Computed values

DFT-HSE06 run on Nb3W4Mo (space group P4mm, no. 99), (1 1 0) face, 4.5 Å film (remark: doubtful: it includes the strain energy of another functional's geometry) finished: surface energy = 3.11 J/m2
DFT-PBEsol run on Ta3Mo3C4 (space group P4mm, no. 99), (1 1 0) face, 6.6 Å film finished: surface energy = 2.05 J/m2